ordered Ba0.5Ca0.5Zn2O3 in C2/m by PBEsol (remark: doubtful: the cell and its end members may not have kept one structure) => formation energy referenced to the Immm phases of BaZn2O3 and CaZn2O3 28.13 meV atom⁻¹